Computed values

crystal; system; theory; remark; net AIM charge on the molecule [e]; longest molecular bond length [angstrom]; maximum host-atom displacement [angstrom]; distortion energy of the glass matrix [eV]
glassy GeS₂; one CH4 molecule, energetically preferred site in one glass model, centered 3.28 Å from the nearest atom of the unperturbed network, closest approach H–S at 2.98 Å, guest at rest; r2SCAN+rVV10; a learned potential made the glass; -0.02; 1.094; 0.13; 0.02